Experiment gives Cu2MgSiS4 (orthorhombic, Pmn21) a band gap of 3.2 eV. hybrid DFT (HSE06) predicts that tetragonal Cu2MgSiS4 (space group I-42m, #121) has a calculated bandgap energy of 3.02 eV.
DD-r2SCANH with spin-orbit coupling predicts that CdZn4Te4S (space group Imm2) has a DD-r²SCANH direct–fundamental gap difference Eg,dir − Eg of 0.00 eV.
r2SCAN+rVV10 gives tetragonal CeZrIn6 (space group P4/mmm, #123) a modulus of rigidity (G) of 34 GPa and a Young's modulus E of 89 GPa.
r2SCAN, against HSE06's band edges gives cobalt incorporated on the germanium sublattice in triclinic Ge3Si13 (space group P1, #1) a donor transition level below the conduction band minimum of 0.75 eV, an acceptor level above the VBM of 0.67 eV and a deepest defect energy level (above the VBM or below the CBM, whichever is closer) of 0.43 eV.
DFT (r2SCAN) gives hexagonal Sc10In3Sb3 (space group P-62m, #189) (remark: the magnetic order is undecided) a magnetic moment of 0.08 μB/atom.
DFT (PBEsol) gives the Ti2TlC MAX phase(10-12) surface a surface formation energy of 2.03 J m⁻².
a calculation of effective masses (r2SCAN on HSE06's structure, without spin-orbit coupling) gives Sr3Al2O6 (space group I4/mmm) an electron effective mass for density of states calculations of 0.69 m0, a m*_DOS,h of 2.19 m0, a direction-averaged hole mass of 1.15 m0, a smallest splitting between the lowest and next conduction bands near the conduction band minimum of 1.62 eV, an electron effective mass in the lightest direction of 0.55 m0 and an electron effective mass in the heaviest direction of 1.31 m0.
r2SCAN+rVV10 gives the (011) surface of BiIn2S4 (space group Imma) a surface formation energy of 0.30 J m⁻².
r2SCAN+rVV10 predicts that the (001) surface of AgCuHgSiS4 (space group I-4) (remark: may be polar) has a surface formation energy of 1.23 J m⁻².
DFT (r2SCAN) predicts that cubic Mg3TiNi2 (space group Fd-3m, #227) has a formation energy from the elements of -0.25 eV per atom.
hybrid DFT (HSE06) gives tetragonal Th2SnN2 (space group I4/mmm, #139) a calculated bandgap energy of 0.00 eV.
hybrid DFT (HSE06) gives TeF4 (space group P212121) a calculated bandgap energy of 5.88 eV.
B3LYP predicts that rhombohedral TiZn8In7P8S8 (space group R3m, #160) has a formation energy from the elements of -0.68 eV per atom.
HSE06+D3 gives orthorhombic NaLiTe (space group Pnma, #62) a calculated minimum vertical gap between the valence and conduction bands of 3.62 eV, a calculated band-gap energy (incl. SOC) of 3.21 eV, a ρ of 3.96 g cm⁻³ and an energy relative to competing phases of -54 meV atom⁻¹.
r2SCAN+rVV10 predicts that tetragonal Sc5Bi4Se (space group I4/m, #87) has a K0 of 69 GPa.
DFT (r2SCAN) gives the orthorhombic TaBe(100) surface (space group Cmcm, #63) a surface formation energy of 2.96 J m⁻².
G0W0 from r2SCAN (with r2SCAN's spin-orbit coupling added) gives orthorhombic TaSbO4 (space group Pbcn, #60) a calculated minimum direct band gap (G0W0+SOC) of 4.07 eV and a calculated difference between the direct and fundamental band gaps (G0W0+SOC) of 0.16 eV.
DFT (r2SCAN) predicts that monoclinic Zn2TeS (space group Cm, #8) has a donor level depth EC − ED (hydrogenic model) of 22.4 meV, an effective Bohr radius of a hydrogenic donor of 32.0 angstrom and a static dielectric constant for point-charge screening of 10.0.
r2SCAN+rVV10, against HSE06's band edges gives titanium incorporated on the vanadium sublattice in beta-V2O5 (space group P21/m, #11) a donor transition level below the conduction band minimum of 1.86 eV, an acceptor level above the VBM of 1.03 eV, a deepest defect energy level (above the VBM or below the CBM, whichever is closer) of 1.03 eV, a defect luminescence band maximum of 1.58 eV and a classical carrier capture barrier ΔEb of 0.81 eV.
r2SCAN+D4 gives rhombohedral AgRhS2 (space group R3m, #160) a formation energy from the elements of -0.43 eV per atom.
HSE06 with spin-orbit coupling where it matters, averaged at 300 K, over all directions predicts that Ba2Cu2HfSe5 (space group C2/m) has an avg. mh* at the HSE06 level of 0.60 m0.
DFT (r2SCAN) gives cubic LuB12 (space group Fm-3m, #225) a magnetic moment of 0.00 μB/atom.
DFT (r2SCAN) predicts that monoclinic LaYO2(O2) (space group Cm, #8) has a flatness of the equilibrium crystal shape of 1.08.
the study of doping limits (r2SCAN, against HSE06's band edges) gives orthorhombic BaGe2O5 (space group Cmce, #64) an n-type Fermi-level limit below EC of 0.02 eV.
the study of adsorption in HSE06+D4 (starting from r2SCAN+rVV10's structures) predicts that the (010) surface of YInTe3 (space group Cmc21) (slab: large) has a CO adsorption energy (HSE06+D4) of -0.13 eV.
the study of a defect (r2SCAN, against HSE06's band edges) gives a gold interstitial in tetragonal MgGa2GeN4 (space group I-42m, #121) a ΔEf of the defect at midgap under optimal growth conditions for its formation of 5.60 eV and an energy to form the interstitial from its elemental reservoir at a mid-gap Fermi level of 5.26 eV.
r2SCAN+rVV10 predicts that the orthorhombic Hg2BeTe3(110) surface (space group Cmc21, #36) has a surface formation energy of 0.30 J m⁻².
DFT (r2SCAN) predicts that monoclinic Ta8ON11 (space group Pm, #6) (no spin) has a ρ of 13.46 g cm⁻³, an atomization energy per atom of 7.34 eV per atom and a N(EF) of 0.234 per eV per atom.
DFT (r2SCAN) predicts that triclinic Hf14ZrReO32 (space group P1, #1) has a ρ of 9.90 g cm⁻³, an energy relative to competing phases of 42 meV atom⁻¹ and an atomization energy per atom of 7.65 eV per atom.
r2SCAN+rVV10, against HSE06's band edges predicts that bismuth incorporated on the selenium sublattice in cubic Cd4Te3Se (space group P-43m, #215) has an acceptor level above the VBM of 0.75 eV and a deepest defect energy level (above the VBM or below the CBM, whichever is closer) of 0.69 eV.
r2SCAN+U predicts that rhombohedral MnTiO3 (space group R3c, #161) has a formation energy of a surface O vacancy of 4.67 eV.
Measurements on Zr0.5Nb0.5C (alloy, Fm-3m) find a Young's modulus of 451 GPa (before irradiation). r2SCAN+rVV10 predicts that rhombohedral ZrNbC2 (space group R-3m, #166) has a modulus of rigidity (G) of 200 GPa and a Young's modulus E of 484 GPa.